DFT results

Within r2SCAN ΔSCF on r2SCAN+rVV10 geometries, a C atom (in C9H21HfO3; bonded to H, O and 2 C; one of 3 alike) of the adsorbed product of the step O-H* + Hf(OiPr)4 → O-Hf(OiPr)3* + iPrOH on α-cristobalite SiO2(101) with 4.9 single silanols per nm² (coverage 0.61 per nm²) (remark: not checked against measurements; the product may have lower forms) is found to have a core-level C 1s binding-energy shift (relative to C bonded to H, O and 2 C in gaseous Hf(OiPr)4) of 0.09 eV.